Computed values

According to r2SCAN ΔSCF, a substitutional tellurium dopant complexed with a substitutional tellurium dopant (Te_Si–Te_Si) in diamond cubic silicon (Fd-3m) (charge 0, atom: Si with 3 Si at 2.33 to 2.34 Å and 1 Te at 2.58 Å, 2.6 Å from the defect) (remark: such values missed their lab check; one k-point can split like atoms by about 0.3 eV; the frozen core may make Si's shifts 10 to 20% too large) has an initial-state contribution to the Si 2p core-level shift relative to the perfect crystal of 0.68 eV.
According to r2SCAN ΔSCF, B on C's site next to Cl on C's site in 4H-SiC (P63mc) (4H polytype, charge 0, on the C site with 4 Si at 1.88 to 1.90 Å and the C site with 4 Si at 1.89 Å, atom: Si with 2 C at 1.83 to 1.84 Å, 1 B at 1.85 Å and 1 Cl at 2.30 Å, 1.9 Å from the defect) (remark: such values missed their lab check; the frozen core may make Si's shifts 10 to 20% too large) has a Si 2p BE shift due to initial-state effects, relative to the same lattice site in the pristine bulk of 0.20 eV.